Simulation summary

Calculations on interstitial C in α-quartz SiO2 (space group P3221) (net spin 0 μB at charge 0 and 1 μB at charge -1) with r2SCAN yield a configuration coordinate displacement ΔQ for the 0/-1 transition of 5.55 amu^½ Å and a largest atom displacement on changing charge state, 0/-1 of 0.62 Å.
Calculations on Hg on Hf's site in monoclinic HfO2 (space group P21/c) (net spin 1 μB at charge -3 and 0 μB at charge -4, in a metastable form at charge -4) with HSE06 (remark: one charge is never the lowest (negative U)) yield a configuration coordinate displacement ΔQ for the -3/-4 transition of 15.72 amu^½ Å and a largest atom displacement on changing charge state, -3/-4 of 1.09 Å.
With HSE06, we obtain for a B dopant on a Si site in β-trisilicon tetranitride (spin state with total moment 1 μB for defect charge 0 and 0 μB for defect charge -1) a configuration coordinate displacement ΔQ for the 0/-1 transition of 1.19 amu^½ Å and a largest atom displacement on changing charge state, 0/-1 of 0.13 Å.
With HSE06, we obtain for a substitutional Au dopant in elemental silicon-I (spin state with total moment 1 μB for defect charge 0 and 0 μB for defect charge -1) (remark: the spin is unsure) a configuration coordinate displacement ΔQ for the 0/-1 transition of 1.98 amu^½ Å and a largest atom displacement on changing charge state, 0/-1 of 0.10 Å.